Task: estimate the PET-OMat-S (machine-learned potential) result for IrCo2Ni2Al5 (P4mm).
Answer: lowest zone-centre optic mode frequency (negative when imaginary) 80.01 cm-1